compound	space group	functional	remark	excess enthalpy over a mechanical mixture of P3m1 GaInAsSb and P3m1 GaInPSb [meV atom⁻¹]
Ga2In2AsPSb2	Pm	B3LYP	doubtful: it includes the strain energy of another functional's geometry	2.457
Ga4In4AsP3Sb4	P3m1	LDA	doubtful: it includes the strain energy of another functional's geometry	0.122